Calculated properties

## MnFeNi₂ (Pmmm), +2.4% isotropic strain within the (001) plane
PBEsol results
remark: not the ground state
longest distance from Fe to its first shell of neighbours: 2.517 Å
strain normal to the (001) plane: -0.886 %

## Fe₅Co₃ (Cmmm), +0.75% isotropic strain within the (001) plane
PBE results
longest distance from Fe to its first shell of neighbours: 2.483 Å
strain normal to the (001) plane: -0.523 %

## Fe3C (Pnma), -1.6% biaxial strain in the (001) plane
PBEsol results
longest distance from Fe to its first shell of neighbours: 1.963 Å
strain normal to the (001) plane: 1.810 %

## Mn₅Fe₅B₄Si₂ (Cm), -3% isotropic strain within the (001) plane
PBEsol results
longest distance from Fe to its first shell of neighbours: 2.515 Å
strain normal to the (001) plane: 2.175 %

## Fe3Co7 (Amm2), -2% biaxial strain in the (001) plane
PBEsol results
longest distance from Fe to its first shell of neighbours: 2.490 Å
strain normal to the (001) plane: 1.389 %

## MnFe2Pt3Ni6 (Pmm2), +1.2% biaxial strain in the (100) plane
PBEsol results
longest distance from Fe to its first shell of neighbours: 2.607 Å
strain normal to the (100) plane: -1.408 %

## Fe₃Co₂Ni₇ (Pmm2), +3.6% isotropic strain within the (001) plane
PBEsol results
longest distance from Fe to its first shell of neighbours: 2.553 Å
strain normal to the (001) plane: -4.225 %

## FeB (Pnma), +1% isotropic strain within the (010) plane
PBEsol results
longest distance from Fe to its first shell of neighbours: 2.148 Å
strain normal to the (010) plane: -1.094 %

## Fe₂CoNi (Pmma), +1% isotropic strain within the (010) plane
PBEsol results
longest distance from Fe to its first shell of neighbours: 2.523 Å
strain normal to the (010) plane: -1.321 %

## NiFe (C2/m), under uniaxial strain of -3% in the [010] direction
PBE results
longest distance from Fe to its first shell of neighbours: 2.553 Å
mean transverse strain: 0.790 %

## FePt₂Ni₉ (Cmmm), +3% isotropic strain within the (001) plane
PBE results
longest distance from Fe to its first shell of neighbours: 2.642 Å
strain normal to the (001) plane: -3.813 %

## Fe2CoPt2Ir3 (Pmm2), -3% biaxial strain in the (010) plane
PBEsol results
longest distance from Fe to its first shell of neighbours: 2.725 Å
strain normal to the (010) plane: 3.112 %